First-principles data

DFT-HSE06 predicts that Cd on Ga's site next to interstitial Ga in wurtzite GaN (P63mc) (charge +1, spin 1/2, about Cs symmetry, nucleus: Cd with 3 N at 2.05 to 2.21 Å and 1 Ga at 2.43 Å, part of the defect, 2.43 Å from the atom with the most spin) (remark: this charge is never the stable one; the isotropic part lacks core polarization) has a smallest-magnitude principal value of the ¹¹¹Cd hyperfine tensor of -4.54 MHz, a cadmium-111 principal hyperfine constant of middle magnitude of 35.6 MHz and a largest-magnitude eigenvalue of the ¹¹¹Cd hyperfine tensor A of 35.8 MHz.